DFT results

formula  symmetry  functional  formation energy from the elements [eV atom⁻¹]
Mg2GeZn2O5  R3m, rhombohedral  DFT-LDA  -2.0